Task: estimate the r2SCAN meta-GGA result for CoGaGe (P4/nmm).
Answer: K_0 133 GPa

Q: What does r2SCAN meta-GGA give for orthorhombic intermetallic MgZn₂Al₃ (Immm)?
A: The K_0 is 73 GPa.

Q: What does r2SCAN meta-GGA give for rhombohedral magnesium gold aluminum germanide (MgAuAl₄Ge₂) (R3̄m)?
A: The K_0 is 78 GPa.

Q: What does r2SCAN meta-GGA give for V4AlC3 MAX phase (P63/mmc)?
A: The K_0 is 232 GPa.

Q: What does r2SCAN meta-GGA give for tetragonal barium palladium arsenide (BaPd₈As₄) (I4/m)?
A: The K_0 is 113 GPa.

Task: estimate the r2SCAN meta-GGA result for triclinic La₃NiGeS₇ (P1).
Answer: K_0 64 GPa

Q: What does r2SCAN meta-GGA give for tetragonal hafnium molybdenum silicide (Hf₂MoSi₂) (P4/mbm)?
A: The K_0 is 183 GPa.

Task: estimate the r2SCAN+U result for CoFeP2O7 (P1).
Answer: K_0 124 GPa

Q: What does r2SCAN meta-GGA give for ScPd9Zn2 (P4/mmm)?
A: The K_0 is 165 GPa.

Task: estimate the r2SCAN meta-GGA result for orthorhombic lanthanum yttrium oxide (LaYO₃) (Imma).
Answer: K_0 136 GPa

Q: What does r2SCAN meta-GGA give for hexagonal niobium aluminum carbide (Nb₄AlC₃) (P6₃/mmc)?
A: The K_0 is 227 GPa.

Q: What does r2SCAN meta-GGA give for orthorhombic intermetallic Mg₂Pt₂In (Immm)?
A: The K_0 is 108 GPa.

Task: estimate the r2SCAN meta-GGA result for tetragonal strontium cobalt gold nitride (Sr₂CoAuN) (P4/mmm).
Answer: K_0 70 GPa

Task: estimate the r2SCAN meta-GGA result for orthorhombic yttrium gold sulfide (YAuS₂) (Pnma).
Answer: K_0 54 GPa

Q: What does r2SCAN meta-GGA give for La12ZrIn3 (P4/mmm)?
A: The K_0 is 36 GPa.

Task: estimate the r2SCAN meta-GGA result for tetragonal SrTi₂As₂O (P4/mmm).
Answer: K_0 79 GPa